crystal; system; method; remark; ¹⁷O quadrupolar coupling constant C_Q [MHz]
amorphous InGaZnO4 of low density (4.75 g/cm³); "O atom (bonded to 1 In, 1 Ga and 1 Zn; to 2 In, 1 Ga and 1 Zn without the defect; 2.85 Å from the defect) at an O vacancy (charge +2; the missing O was bonded to 1 In, 1 Ga and 2 Zn; nearest metals Zn at 2.0 Å, Ga at 2.1 Å, Zn at 2.1 Å, In at 2.9 Å and Zn at 3.1 Å)"; LAK on r2SCAN geometries; "such values missed their lab check; a learned potential made the glass"; 4.51